Computed values

crystal; symmetry; case; theory; remark; result
gas-phase reaction Hf(CH3O)3Cp + SiH(OSiH3)3 → HfH(CH3O)2Cp + Si(OCH3)(OSiH3)3; -; "second reactant: a molecular model of a hydride; surface modeled: silica"; ωB97M-V//ωB97X-D3(BJ); "not checked against measurements; DFT didn't confirm the whole path"; TS enthalpy at 298 K relative to separated reactants (singlet pathway, step 1 of 2) -13.5 kJ/mol
monoclinic ZrO2; P21/c; Ca on Zr's site next to Cl on O's site, charge -2, spin 1/2, on the O site with 3 Zr at a mean 2.09 Å, about C1 symmetry, nucleus: Zr with 6 O at 2.05 to 2.29 Å and 1 Cl at 2.47 Å, with the most spin; PBEsol on HSE06 geometries; not checked against measurements; CQ(⁹¹Zr) 29.6 MHz
substitutional H on the Si site 3.1 Å below the Ni-terminated δ-Ni₂Si(100) surface; -; axes b < a < c, H sits at the side of the vacancy, whose formation is included; BEEF-vdW on rescaled rev-vdW-DF2 geometries; the same calculation in rev-vdW-DF2 missed its lab check on pure metals; seg. energy (ref. like site at depth 3.5 Å, negative favors this site) 0.25 eV
amorphous In-Zn oxide (In:Zn = 5:1); -; "In atom (neighbours O at 2.08, 2.13, 2.17 and 2.20 Å; H at 1.86 Å; nearest metal In at 3.15 Å; 1.86 Å from the defect) at an O vacancy holding one H (charge +1; as H on metal; the missing O was bonded to 3 In; nearest metals In at 2.0 Å, In at 2.0 Å, In at 2.2 Å, Zn at 3.3 Å and In at 3.6 Å)"; r2SCAN ΔSCF; "not checked against measurements; a learned potential made the glass; without the cell's charged background, about 0.2 eV higher per unit of positive charge"; indium 3d core-level binding energy minus its mean value in the film without defects 0.43 eV
zinc-blende InP; F-43m; Be on In's site next to P on In's site, charge +1, atom: P with 4 P at 2.24 to 2.26 Å, part of the defect; HSE06 ΔSCF on r2SCAN geometries; "such values missed their lab check, which had only other elements; one k-point can split like atoms by about 0.3 eV"; P 2p core-level shift (CLS) referenced to the ideal bulk crystal 3.53 eV
3R-MoS2; R3m; Li on Mo's site; r2SCAN+rVV10 with HSE06 band edges; -; "no-phonon line energy for hole trapping by the defect in charge state -2 0.88 eV; dFC (hole capture, initial charge state -2) 0.05 eV; full width at half maximum of the emission band at 300 K for hole capture at charge -2 0.12 eV"
the first transition state in the aqueous cleavage of the Si-H bond of Si(OSiH3)2(SiH3)-H (a cluster model of silicon's native oxide) by HF2⁻; -; "3 further explicit waters, etchant at 1 mol/L, associative path; at this point: Si-F forms and H transfer"; B3LYP-D4/C-PCM; -; "Si-H bond distance (bond to the leaving group) 1.472 Å; magnitude of the imaginary vibrational frequency 72 cm⁻¹; length of the partially formed Si-F bond 2.130 Å; attack angle relative to the bond to the leaving group 80 deg"
Al₃Ti; I4/mmm; freestanding [110]-oriented nanowire, 0.86 nm in diameter,, D022 structure, 20 atoms per repeat, as Al15Ti5; PBEsol on rescaled r2SCAN geometries; -; Fermi-level DOS per atom 0.777 states/(eV atom)
short-circuited Rh/o-Hf₀.₅Zr₀.₅O₂/Rh heterostructure (polar Pca2_1 phase, all layers (111)-oriented); -; 6 cation planes thick, ordered alloy, fcc Rh strained to fit the film, abrupt single-domain model, polarization counted from cubic fluorite, with 1/2 O removed and 1/2 N added for each outermost cation at its top interface, polarized toward the top interface; r2SCAN+rVV10; not checked against measurements; ΔΦBn (top interface, vs. stoichiometric interface) -0.44 eV
amorphous oxide of Ga and Zn in the atomic ratio 1:5; -; "O atom (bonded to 2 Ga and 2 Zn; 3.90 Å from the defect) at interstitial H (charge +1; as a hydroxyl; nearest metals Zn at 2.5 Å, Ga at 2.5 Å, Zn at 2.5 Å, Zn at 2.6 Å and Zn at 2.7 Å)"; r2SCAN; "such values missed their lab check; a learned potential made the glass; the sign means little, as η is near 1"; "¹⁷O C_Q 2.84 MHz; asymmetry parameter of the nuclear quadrupole interaction 0.92"
a bilayer of H-WSeTe (Te-W-Se from the bottom) on H-WSeTe (Se-W-Te from the bottom) in AbA AcA stacking; -; sites lettered from the bottom, anions in capitals; HSE06-D3(BJ) on r2SCAN+rVV10 geometries; "not checked against measurements; sensitive to the layer spacing, which this method didn't relax"; E − E(AbA BaB) 187.29 meV per unit cell
HfZrO₄; P2₁; substitutional Rh impurity at the Zr site (RhZr), an ordered alloy, with the pure elements as reservoirs; HSE06; "a hybrid suits this metal reservoir poorly; not checked against measurements"; "E_form (EF at midgap) 8.83 eV; energetically most favorable charge state, Fermi level halfway between VBM and CBM -1 e; energy of formation for net charge +2 with the electron chemical potential at the VBM 8.23 eV; energy of formation for net charge +1 with the electron chemical potential at the VBM 8.67 eV; energy of formation for net charge 0 with the electron chemical potential at the VBM 9.79 eV; energy of formation for net charge -1 with the electron chemical potential at the VBM 11.69 eV"
reaction CH₃OH* → CH₂OH* + H* on Ir(111) precovered with 1.9 hfac per nm²; -; 1.61 nm² cell, hfac: hexafluoroacetylacetonate; optB88-vdW//rev-vdW-DF2; "the same calculation in rev-vdW-DF2 missed its lab check on clean surfaces' barriers; the clean surface's cell may differ in width"; change in transition-state energy from the clean surface, with both energies relative to the gas -0.05 eV
amorphous oxide of In and Zn in the atomic ratio 2:1; -; "O atom (bonded to 3 In and 1 Zn; 3.72 Å from the defect) at an O vacancy holding two H (charge +2; as one H on metal and a hydroxyl; the missing O was bonded to 4 In; nearest metals In at 1.9 Å, In at 2.4 Å, In at 2.5 Å, In at 2.9 Å and Zn at 3.5 Å)"; r2SCAN; "such values missed their lab check; a learned potential made the glass"; "¹⁷O C_Q 1.84 MHz; asymmetry parameter of the nuclear quadrupole interaction 0.61"
N₂H₄ on the COD-covered Ru(0001) surface (1.3 COD nm⁻²); -; 1.59 nm² cell, cod: 1,5-cyclooctadiene; optB88-vdW//rev-vdW-DF2; "the same calculation in rev-vdW-DF2 missed its lab check on clean surfaces; the clean surface's cell may differ in width"; adsorption energy penalty vs. the clean surface (positive = weaker binding) 0.46 eV
amorphous oxide of Ga and Zn in the atomic ratio 1:2; -; O atom (bonded to 1 Ga and 2 Zn at 1.79 to 1.96 Å) (the higher in coupling of 2 such), defect-free, quenched sample 6; r2SCAN with semicore states; "such values missed their lab check; a learned potential made the glass"; ¹⁷O C_Q 5.01 MHz